formula	space group	functional	speed of sound (longitudinal, polycrystalline) [km/s]	isotropic aggregate VS [km/s]	Debye temperature (elastic) [K]
InGaScAsS3	Cm	PBEsol	3.120	1.438	163.1